LAK on r2SCAN geometries gives an O atom (bonded to 3 Ga; 3.16 Å from the defect) at an O vacancy holding two H (charge +2; as one H on metal and a hydroxyl; the missing O was bonded to 2 In and 1 Zn; nearest metals In at 2.1 Å, Zn at 2.1 Å, In at 2.2 Å, Ga at 2.9 Å and Zn at 3.4 Å) in amorphous InGaZnO4 (cooled at 3 K/ps) (remark: such values missed their lab check; a learned potential made the glass) a ¹⁷O quadrupole coupling C_Q (eQV_zz/h) of 5.76 MHz.

ωB97M-V/C-PCM//B3LYP-D4 predicts that Si–H bond scission by HF(aq) in the Si(GeH3)2(OH)–H cluster model of SiGe (3 further explicit waters, etchant at 1 mol/L, associative path) (remark: this method missed its lab check) has a G_rel of the reactant complex (RC) at 25 °C, with the infinitely separated reactants set to zero of 25.8 kJ mol⁻¹, a G(TS1) − ΣG(isolated reactants) at 25 °C (Si–F bond formation and 2 H transfers) of 61.6 kJ mol⁻¹, a relative Gibbs energy of the intermediate adduct (25 °C, separated reactants taken as zero) of 67.1 kJ mol⁻¹, a relative Gibbs energy of TS2 (Si-H cleavage and H transfer, 25 °C, separated reactants = 0) of 74.6 kJ mol⁻¹ and a relative Gibbs energy of the post-reaction complex (25 °C, separated reactants as zero) of -69.7 kJ mol⁻¹.

r2SCAN+rVV10//rev-vdW-DF2 gives the reaction Si(CH3)3(N(C(CH3)(NCH3))(CH3))* → Si(CH3)2(N(C(CH3)(NCH3))(CH3))* + CH3* on Ir(111) (remark: the same calculation in rev-vdW-DF2 missed its lab check) an intrinsic activation energy of the surface step, from the adsorbed reactant of 0.62 eV and a TS energy vs. gas-phase reactant of -1.83 eV.

harmonic transition-state theory on RPBE//rev-vdW-DF2 predicts that the reaction AlHF* → AlH* + F* on Ru(0001) has a base-10 logarithm of the forward reaction rate constant in s⁻¹ at 200 °C of -9.3, a base-10 logarithm of the forward reaction rate constant in s⁻¹ at 300 °C of -5.4, a base-10 logarithm of the forward reaction rate constant in s⁻¹ at 400 °C of -2.7 and a log10 kb (s⁻¹ per site, unit coverages) at 300 °C of 12.5.

PBEsol ΔSCF on r2SCAN+rVV10 geometries gives a C atom (bonded to H and 2 C; one of 3 alike) of intact adsorbed pyridine on hydroxylated monoclinic HfO2(-111), with 2.3 terminal OH and 2.3 bridging OH per nm² (coverage 0.76 per nm²) (remark: its lab check passed, but had no case like this) a C 1s BE (vs. E_vac of the adsorbate-free surface, one-point calibration to experiment) of 290.81 eV.

r2SCAN+rVV10 predicts that SiH3(NiPr2) on TiN(111) with the next N layer replaced by a full layer of O (coverage 1.08 per nm², intact) (remark: an idealized termination; at best metastable, as a reacted form is lower in r2SCAN+rVV10; a bond of the surface opens) has a shortest adsorbate–surface N–Ti distance of 2.16 angstrom, a largest change in d(Si–N) from the free to the adsorbed molecule of 0.117 angstrom, a largest change in d(C–N) from the free to the adsorbed molecule of 0.078 angstrom and a largest change in d(Si–H) from the free to the adsorbed molecule of -0.013 angstrom.

r2SCAN+rVV10 gives the reaction Si-O + HBr → Si-Br + H-O of one molecule with one Si-O bond in amorphous SiO2 (at one 1.64 Å bond picked for a low transition state, with the attacked Si bonded to 4 O, and the leaving O to 2 Si at an angle of 128° to the bond, in the product) (remark: a learned potential made the glass) a net Bader charge of the silicon atom under attack of 3.14 e, an AIM charge on the departing oxygen atom of -1.46 e, a Bader charge of the bromine from the molecule of -0.68 e and a Bader charge on the transferred H atom of 0.66 e.

optB88-vdW//rev-vdW-DF2 gives adsorbed CH3C(CH)CH2 on Al/Rh-terminated RhAl(110) (remark: the same calculation in rev-vdW-DF2 missed its lab check) a formation energy with CH4(g) and H2(g) as reference states of 3.63 eV.

DFT-r2SCAN gives Pd_{i} in bixbyite In2O3 (remark: the spin is unsure; a lower state may be missing) a local magnetic moment on the Pd atom in charge state +2, within its PAW sphere of 1.16 μB and a local magnetic moment on the Pd atom in charge state +1, within its PAW sphere of 0.69 μB.

r2SCAN+rVV10 gives cerium-doped Hf0.5Zr0.5O2 in the polar Pca2_1 phase, Ce on 6.25% of cation sites ((001) film at +2% biaxial strain, one quasi-random Hf15Zr15Ce2O64 cell, single domain, axis 1 the long one and 3 along the polarization as counted from fluorite) (remark: not checked against measurements) an elastic stiffness coefficient c44 (Voigt notation) of 84 GPa, an elastic stiffness coefficient c55 (Voigt notation) of 69 GPa and an elastic stiffness coefficient c66 (Voigt notation) of 102 GPa.

DFT-r2SCAN predicts that an In atom (bonded to 6 O; 3.18 Å from the defect) at interstitial H (charge +1; as a hydroxyl; nearest metals Ga at 2.4 Å, Ga at 2.5 Å, Ga at 2.8 Å, Ga at 2.8 Å and In at 3.2 Å) in a-In–Ga–Zn–O with cation ratio In:Ga:Zn = 2:3:1 (remark: such values missed their lab check, which had only other elements; a learned potential made the glass) has a C_Q (e²qQ/h) of ¹¹⁵In of -175 MHz and a quadrupolar asymmetry of 0.55.

rev-vdW-DF2 predicts that the reaction Al(CH3CH(CH2)CH3)Cl2* → Al(CH3CH(CH2)CH3)Cl* + Cl* on Al/Ir-terminated IrAl(110) (remark: the saddle has no imaginary mode on a rigid slab) has a length of the breaking Al-Cl bond in the transition state of 4.10 angstrom, a net Bader charge of the adsorbate at the transition state of 0.04 e and a ΔZPE‡ (forward) of 0.00 eV.

r2SCAN-D4//ωB97X-D3(BJ) gives the gas-phase ion-pair formation e⁻ + InBr3(SMe2) → InBr2(SMe2)⁺ + Br⁻ + e⁻ (remark: not checked against measurements) a thermodynamic threshold energy at 0 K of 6.77 eV.

r2SCAN+rVV10 gives a free-standing (110) film of 8 cation layers cut from cubic (Fm-3m) ZrO2 (with 2 H2O taken up on each face per 36 Å² cell) (remark: not checked against measurements; the film left that phase as it relaxed, and what it became depends on the search) a mean nearest-neighbor cation–anion distance in cation layer 1 from the surface (two-face average) of 2.119 angstrom, a mean nearest-neighbor cation–anion distance in cation layer 2 from the surface (two-face average) of 2.135 angstrom, a mean nearest-neighbor cation–anion distance in cation layer 3 from the surface (two-face average) of 2.138 angstrom and a mean nearest-neighbor cation–anion distance in cation layer 4 from the surface (two-face average) of 2.139 angstrom.

LC-ωPBE-D3(BJ)/SMD//B3LYP-D4 gives the aqueous cleavage of the Ge-Si bond of Ge(OH)2F-SiH3 (a cluster model of SiGe) by HF2⁻ (3 further explicit waters, etchant at 1 mol/L, associative path) (remark: this method missed its lab check) a ΔG(isolated reactants → IM3) at 25 °C (bond broken and new group on the center in IM3) of 154.0 kJ mol⁻¹, a G(TS4) − G(separated reactants) at 25 °C (TS4 involving 2 H transfers) of 155.1 kJ mol⁻¹ and a relative Gibbs energy of the post-reaction complex (25 °C, separated reactants as zero) of -17.9 kJ mol⁻¹.

DFT-r2SCAN gives Mg at the coincidence interface of Cu(111) with Ti(0001) (most stable site, one solute atom per 0.66 nm², matched at 4:3 surface cells, rotated by 30°, Ti strained by -0.6% and -0.6%) (remark: an idealized interface, with no sites tried inside the Ti) a d_min(Mg-Cu) at the Mg solute of 2.55 angstrom, an atoms-in-molecules (AIM) charge of the Mg solute atom of 1.58 e and a V_Vor(Mg solute) of 12.3 Å3.

RPBE//rev-vdW-DF2 gives atomic N coadsorbed with 2.0 preadsorbed CN per nm² on Rh(111) (1.01 nm² cell) (remark: the same calculation in rev-vdW-DF2 missed its lab check on clean surfaces) a formation energy with NH3(g) and H2(g) as reference states of 0.83 eV and a ΔΔE_ads vs. clean surface (positive = weaker binding) of 0.06 eV.

DFT-r2SCAN gives the coherent twin boundary with (111) as the twin plane in GaP (gallium phosphide) [F-43m] (a rotation twin, under 2% tensile biaxial strain in the plane) an expansion normal to the fault plane of 0.021 angstrom and a fault-induced potential step ΔV (electron potential energy), crossing towards the cation face of 0.002 eV.

transition-state theory on r2SCAN+rVV10 gives MoO2Br2 adsorbed on a full inhibitor layer of acetylacetone (enol) (bound by Hacac + NH2* → C5H7O2* + NH3; 3.4 per nm²), less one molecule per cell, on amorphous Si3N4 with 4.3 NH2 and 4.3 NH per nm² (1.16 nm² cell) (remark: not checked against measurements; one patch of a glass that a learned potential made; the slab has a lower form; with estimated vibrations) an Arrhenius activation energy for molecular desorption (400 °C) of 0.98 eV, a log10 of the desorption prefactor of the molecularly adsorbed species in s⁻¹ at 400 °C of 17.2, a log10 of the first-order rate constant for molecular desorption in s⁻¹ at 250 °C of 7.8, a log10 of the first-order rate constant for molecular desorption in s⁻¹ at 400 °C of 9.9 and a log10 of the first-order rate constant for molecular desorption in s⁻¹ at 550 °C of 11.2.

LC-ωPBE-D3(BJ)/SMD//B3LYP-D4 predicts that the Si-O bond-breaking step in wet etching of low-k SiCOH (modeled by the Si(CH3)(OH)2-OSiH3 cluster) by HF in water (3 further explicit waters, etchant at 1 mol/L, associative path) (remark: this method missed its lab check; the change with temperature is unreliable) has a decadic logarithm of the Eyring–Polanyi rate per bond in s⁻¹ at 80 °C with etchant at 1 mol dm⁻³ of 0.0.

harmonic transition-state theory on RPBE//rev-vdW-DF2 predicts that H atom transfer from adsorbed CH4 to the Si-terminated Mo3Si(110) surface, leaving CH3* (remark: the barrier may be too low, as DFT didn't follow the whole path) has a base-10 logarithm of the forward reaction rate constant in s⁻¹ at 200 °C of -2.9, a base-10 logarithm of the forward reaction rate constant in s⁻¹ at 300 °C of -0.8, a base-10 logarithm of the forward reaction rate constant in s⁻¹ at 400 °C of 0.8, a log10 kb (s⁻¹ per site, unit coverages) at 300 °C of 5.0 and a log10 of the reaction probability per incident gas molecule at 300 °C of -14.0.

r2SCAN+rVV10 gives a supported Ru_3 cluster on bare α-MoO3(010) (unreacted with the surface) (remark: this method missed its lab check; an atom lies within the surface) an energy of the heaped or upright form less the flat-lying form of 0.84 eV.

DFT-HSE06 predicts that Nb2C [Pnma] (r2SCAN structure, axes b < c < a) has a ballistic conductance per unit area across the (111) plane of 0.188 ×10¹⁵ S/m².

r2SCAN+rVV10 predicts that Ge_{As} in α-As2Te3 (on the 4i site with 6 Te neighbours at a mean 2.87 Å) has a Ge–Te nearest-neighbour bond length for charge +1 of 2.58 angstrom, a displacement of Ge from the lattice site in charge state +1 of 0.91 angstrom, a Ge–Te nearest-neighbour bond length for charge -1 of 2.80 angstrom and a displacement of Ge from the lattice site in charge state -1 of 0.07 angstrom.